DFT results

Crystal; Space group; System; Theory; Remark; Result
Si(110) with a single hydrogen atom chemisorbed on each first-layer silicon atom; -; etch step (*Si)(*SiH)2SiH + H2(g) → (*Si)(*SiH)SiH2 + *SiH2 (H2 breaking the Si-Si chain bond), in-plane cell area of 1.25 nm²; r2SCAN+rVV10; -; "Si-H distance at the transition state (a bond that the reaction forms, shorter of two) 1.67 Å; Si-H distance at the transition state (a bond that the reaction forms, longer of two) 1.78 Å; TS bond distance of the H–H bond cleaved in the reaction 1.12 Å; TS bond distance of the Si–Si bond cleaved in the reaction 2.82 Å; transition-state imaginary frequency ν‡ (lower limit) 1330 cm^-1"
zinc blende GeSi; -; Ta in an interstitial position; HSE06; -; "minimum Ta–Si interatomic distance in charge state +2 2.44 Å; minimum Ta–Si interatomic distance in charge state +1 2.43 Å; minimum Ta–Si interatomic distance in charge state 0 2.42 Å; minimum Ta–Si interatomic distance in charge state -1 2.43 Å"
am-In₂O₃; -; "In atom (neighbours O at 2.04, 2.08, 2.19, 2.19 and 2.33 Å; nearest metal In at 3.17 Å; 2.91 Å from the defect) at interstitial H (charge +1; as a hydroxyl; nearest metals In at 2.6 Å, In at 2.8 Å, In at 2.9 Å, In at 3.2 Å and In at 3.3 Å)"; r2SCAN; "such values missed their lab check, which had only other elements; a learned potential made the glass; the sign means little, as η is near 1"; "indium-115 quadrupolar coupling C_Q -233 MHz; electric field gradient asymmetry parameter 0.98"
an O vacancy near the interface of amorphous HfO2 on amorphous InGa3Zn2O8; -; 6.3 Å into the amorphous InGa3Zn2O8 from interface 2, total charge +1, reaction: H in the O vacancy → the vacancy + H on a nearby anion; r2SCAN; "one path at one site in one model; not checked against measurements"; "ΔE‡ (forward) 1.24 eV; Ea,rev 1.87 eV; reaction energy (negative = exothermic) -0.63 eV"
aqueous [Ni(C₂HO₄)(H₂O)₅]⁺ ion; -; "octahedral, triplet, ligand bound by 1 carboxyl O, protonated at carboxyl O; ligand, in any protonation state: oxalate"; B3LYP-D4/C-PCM with 12 explicit outer waters; -; "average Ni–O bond distance for coordinated carboxy groups 2.052 Å; mean Ni–O(H2O) bond length 2.106 Å; number of H-bonds donated to outer-shell waters 9; count of accepted hydrogen bonds from outer-sphere water 6"
an isolated pair of neutral Y and Ag atoms; -; lowest electronic state found, relative to the separate atoms; scalar-relativistic MP2; "not checked against measurements; less sure, as one determinant describes the pair poorly"; interaction energy ΔE_int at 1.4 Å 34.06 eV
RuOF₄* + B* → RuOF₃* + BF* on Ru(0001); -; -; r2SCAN+rVV10//rev-vdW-DF2; "the same calculation in rev-vdW-DF2 missed its lab check; a lower path, on which other bonds change too, may exist"; activation barrier from reactants adsorbed at infinite separation 1.16 eV
H loss from Si₃H₈* to give SiH₃SiHSiH₃* and H* on the Si-terminated (111) facet of CoSi₂ already carrying 16.1 Si adatoms per nm²; -; A = 1.12 nm²; harmonic transition-state theory on RPBE//rev-vdW-DF2; the reactant is unbound in this method, so this means little; "log10 k_fwd (s⁻¹) at 200 °C 6.1; log10 k_fwd (s⁻¹) at 300 °C 7.2; log10 k_fwd (s⁻¹) at 400 °C 8.0"
the gas-phase silylation HfCl4 + SiH2Cl2 → Hf(SiHCl2)Cl3 + HCl; -; -; ωB97X-D3(BJ); -; "r(Hf–Cl) of the reacting bond in the first reactant 2.31 Å; Mayer bond order in reactant 1 of the Hf–Cl bond involved in the reaction 1.17; Hirshfeld charge of Hf in the first reactant 0.66 e; length of the reacting H–Si bond in the second reactant 1.47 Å; H–Si Mayer bond order in the second reactant (reacting bond) 0.94"
1,3-cyclohexadiene dissociation (C6H8* → cyclo-CH₂CHCHCHCHCH* + H*) on Ir(111); -; chd: 1,3-cyclohexadiene; r2SCAN+rVV10//rev-vdW-DF2; not checked against measurements; reaction energy at infinite separation of the adsorbed species -0.60 eV
dissociative (e,2e) reaction of gas-phase AlCl(OH)₂ leading to neutral Al(OH)₂ and the Cl⁺ ion; -; -; B2GP-PLYP-D3(BJ)//ωB97X-D3(BJ); not checked against measurements; thermochemical threshold at 0 K 17.93 eV
gas-phase dissociative electron attachment e⁻ + SiCl(NMe2)3 → Si(NMe2)3 + Cl⁻; -; -; r2SCAN-D4//ωB97X-D3(BJ); not checked against measurements; thermochemical threshold at 0 K 1.37 eV
low-density amorphous InGaZnO₄ (4.75 g/cm³); -; "O atom (bonded to 2 Ga and 1 Zn; 2.78 Å from the defect) at an O vacancy holding one H (charge +1; as H on metal; the missing O was bonded to 1 In, 2 Ga and 1 Zn; nearest metals Ga at 1.9 Å, Ga at 2.2 Å, In at 2.3 Å, Zn at 2.5 Å and Ga at 3.0 Å)"; r2SCAN; "such values missed their lab check; a learned potential made the glass"; "¹⁷O C_Q 5.74 MHz; electric field gradient asymmetry parameter 0.44"
shorted capacitor of polar (Pca21) Hf0.5Zr0.5O2 (001) on W(110) and under Mo(110); -; 8 cation planes thick, ordered alloy, bcc W and bcc Mo strained to fit the film, abrupt single-domain model, polarization counted from cubic fluorite, polarized away from the top interface; r2SCAN+rVV10; not checked against measurements; "zero-field surface-normal polarization of the local structure at mid-thickness (cubic fluorite taken as P = 0) 57.8 μC/cm2; through-thickness strain in the middle of the film relative to bulk strained to the same in-plane lattice -0.2 %; average out-of-plane polar cation–anion displacement in the bulk 0.29 Å"
O interstitial in amorphous In-Ga-O (In:Ga = 1:5); -; at a site where it rests at charge 0 as a peroxide ion, with O bonded to Ga at 1.97 Å, Ga at 2.01 Å, and O bonded to Ga at 1.95 Å, In at 2.23 Å, Fermi level at the conduction band minimum, against ½O2; r2SCAN; "a learned potential made the glass; not checked against measurements, and a related check on crystals missed; one site in one model"; "formation energy of the defect in the 0 charge state 0.74 eV; formation energy of the defect in the -2 charge state -1.04 eV"
titanium monosilicide; Pnma, #62; missing Ti atom; r2SCAN + transition-state theory with r2SCAN vibrations; this method missed its lab check on diffusion in compounds; log₁₀ of the defect's own diffusivity parallel to b (cm²/s, not multiplied by defect concentration) at 300 °C -27.9
am-Ga₂O₃; -; "O atom (bonded to 3 Ga; 2.56 Å from the defect) at interstitial H (charge +1; as a hydroxyl; nearest metals Ga at 2.2 Å, Ga at 2.3 Å, Ga at 2.6 Å, Ga at 2.9 Å and Ga at 2.9 Å)"; HSE06 on r2SCAN geometries; "such values missed their lab check; a learned potential made the glass; includes a lasting rearrangement of the glass"; ¹⁷O C_Q 5.21 MHz
gas-phase dissociation SnEt3Cl → SnEt3 + Cl; -; -; PBE0-D3(BJ)//ωB97X-D3(BJ); not checked against measurements; 0 K bond dissociation energy 4.25 eV
4H-silicon carbide; -; Ti in an interstitial position, 4H phase, net charge +2, total spin 1, nearly C_3v-symmetric defect; DD-PBE0 on HSE06 geometries; -; "total spin-up minus spin-down population of the C atoms 0.55 electrons; total spin-up minus spin-down population of the Si atoms 0.36 electrons; total spin-up minus spin-down population of the Ti atoms 1.10 electrons"
gas-phase reaction Nb(NtBu)(NEt2)3 + H2 → Nb(NtBu)H(NEt2)2 + HNEt2; -; -; r2SCAN-D4//PBE0-D3(BJ); not checked against measurements; one-step activation enthalpy at 298 K relative to the separated reactants 100.8 kJ mol⁻¹
Y-doped 180° (010) domain wall (Y on the Hf site) in the polar orthorhombic Pca2_1 phase of Hf₀.₅Zr₀.₅O₂; -; Pbca-like wall with tetragonal mode reversed and polar layers in registry, layered cation order along c, q = -1, defect at (0, 0, 0) in the nonpolar parent cell, one defect per 53 Å² of wall; r2SCAN on r2SCAN+rVV10 geometries; "not checked against measurements; uncorrected for its images' field, which can attract the wall"; "defect–wall interaction energy, with attraction counted as positive 0.044 eV; abs(ΔE) between the two domains 0.000 eV"
clean (101̄0)-oriented AlN surface; -; "surface Al atom (bonded to 3 N, and to F of the adsorbate; 0.1 Å above the adsorbate-free surface's top heavy atom) beside reacted CF2 (split into CF (on Al and N) and F (on Al)), coverage 1.08 × 10¹⁴ cm⁻²"; PBEsol ΔSCF on r2SCAN+rVV10 geometries; "its lab check passed, but had no case like this; its calibration, in a metal, may not carry over; other products may be lower"; binding energy Eb of the aluminum 2p3/2 level with respect to the vacuum level of the surface without adsorbates (calibrated to one measured line) 78.30 eV
Na₃Cu₄S₄; Pbam, #55; relaxed using the r2SCAN functional, c the shortest axis and b the longest; PBEsol; -; areal ballistic conductance for transport normal to the (111) plane 0.316 ×10¹⁵ S/m²
clean (100)-oriented MgO surface; -; "surface O atom (bonded to H and 5 Mg; donating 2 H bonds to O; 0.1 Å above the adsorbate-free surface's top heavy atom) beside reacted HCOOH (split into CHO2 (on Mg) and H (on O)), coverage 0.71 × 10¹⁴ cm⁻²"; r2SCAN on r2SCAN+rVV10 geometries; other products may be lower; "Q_Bader of O (ground state) -1.59 e; Q_Bader of O (final state, incl. core-hole charge) -0.97 e"
amorphous SiO₂ with 4.1 OH per 100 Å² of surface; -; "reaction O-H* + Ru(EtCp)2 → O-Ru(EtCp)* + EtCpH (Ru(EtCp)2 = bis(ethylcyclopentadienyl)ruthenium) at a full inhibitor layer of acetylacetone (enol) (bound by Hacac → C5H7O2* + H*; 0.7 per nm²), supercell area of 1.45 nm²"; optB88-vdW//r2SCAN+rVV10; "not checked against measurements; one patch of a glass that a learned potential made; the slab has a lower form"; "transition-state energy relative to the separated reactants 0.48 eV; ETS − EIS, with the adsorbed state as initial state (IS) 1.83 eV; energy of the adsorbed products relative to the separated reactants -0.73 eV; E(separated products) − E(separated reactants) 1.48 eV"
Os₂Al₃; I4/mmm, #139; after r2SCAN structural relaxation; LAK; -; "product of bulk resistivity and electron mean free path for current along a, with constant mean free path 12.3 ×10⁻¹⁶ Ω m²; c-axis ρ₀λ figure of merit in the constant-mean-free-path approximation 40.8 ×10⁻¹⁶ Ω m²; ρ·λ (constant-MFP model, with ρ taken as 3/Tr σ) 16.1 ×10⁻¹⁶ Ω m²"
CH₂CHCH₂(ads) → CH₂CHCH(ads) + H(ads) on the Rh(211) surface; -; -; harmonic transition-state theory on r2SCAN+rVV10//rev-vdW-DF2; "the same calculation in rev-vdW-DF2 missed its lab check on barriers; the slab's lower magnetic state isn't used"; "log10 k_fwd (s⁻¹) at 200 °C 6.4; log10 k_fwd (s⁻¹) at 300 °C 7.4; log10 k_fwd (s⁻¹) at 400 °C 8.1; log10 of the reverse rate coefficient in s⁻¹ per surface site at 300 °C, for unit coverages of the reacting species 8.2"
alpha-Al2O3; R-3c; H on O's site, charge -1, H relaxed off the site, like an interstitial beside a vacancy, no free-carrier scattering, 1e20 defects/cm³, averaged over directions; HSE06 (partly with r2SCAN force constants) + T-matrix and Boltzmann transport; "the same calculation in r2SCAN missed its lab check on dopants that give free carriers; the defect's scattering is probably a little low"; "lattice thermal conductivity reduction at 300 K 24 %; 300 K thermal resistivity rise due to defects 8.3 m K/kW"
C₂H₆* ⟶ 2 CH₃* on tetragonal MoSi₂(112) with Si termination; -; -; harmonic transition-state theory on RPBE//rev-vdW-DF2; -; "log10 of the reverse rate coefficient in s⁻¹ per surface site at 300 °C, for unit coverages of the reacting species -14.3; log10 of the reactive sticking probability at 300 °C -19.9"
gaseous W(C6H6)(CO)3; -; name: (benzene)tricarbonyltungsten; ωB97M-V//ωB97X-D3(BJ); -; energy of the relaxed cation relative to the cation at the neutral geometry -0.24 eV
H interstitial in amorphous Ga-Zn-O (Ga:Zn = 2:1); -; per-site values, averaged; HSE06; "a learned potential made the glass; not checked against measurements; some of its traps are shallow in r2SCAN, and may ionise in a larger cell"; energy difference at charge -1 (hydroxyl next to two trapped electrons minus hydride) -0.16 eV
α-Ti; P63/mmc; -; rev-vdW-DF2; -; d_min(Ti-Ti) 2.856 Å